Computed values

We ran DFT-PBEsol on CuIn₂ (No. 225) and found that its K0 is 70 GPa.
We ran PET-MAD-S 1.6 (machine-learned potential) on Mg₂Cd₂ZnS₅ (No. 44) and found that its K0 is 62 GPa.
When La₂InAl (No. 225) is calculated with SevenNet-0 (machine-learned potential), the K0 is 47 GPa.
We ran DFT-PBEsol on FePSe (No. 31) and found that its K0 is 154 GPa.
We ran MACE-MPA-0 (machine-learned potential) on WMoVCrC₂ (No. 99) and found that its K0 is 358 GPa.
When TaSiC₂ (No. 186) is calculated with DFT-PBEsol, the K0 is 208 GPa.
We ran rVV10 on Y₄O₄I₃Br (No. 8) and found that its K0 is 34 GPa.
When Li₂TeIBr₅ (No. 8) is calculated with rVV10, the K0 is 17 GPa.
When Zn₃CdO₂SeS (No. 1) is calculated with DFT-PBEsol, the K0 is 94 GPa.
When SrCa₅Ge₂O₂ (No. 139) is calculated with DFT-PBEsol, the K0 is 61 GPa.
When MgHg₄Se₂Te₃ (No. 119) is calculated with PET-MAD-S 1.6 (machine-learned potential), the K0 is 41 GPa.
When Mg₄Pt₂GaGe (No. 187) is calculated with DFT-PBEsol, the K0 is 97 GPa.
When HgGaSbTe (No. 160) is calculated with PET-MAD-S 1.6 (machine-learned potential), the K0 is 43 GPa.
We ran DFT-PBEsol on V₂Pt₃Ir₃ (No. 187) and found that its K0 is 318 GPa.
When Pd₂CuSn₄ (No. 166) is calculated with DFT-HSE06, the K0 is 89 GPa.
When VCu₂Pd (No. 139) is calculated with SevenNet-0 (machine-learned potential), the K0 is 137 GPa.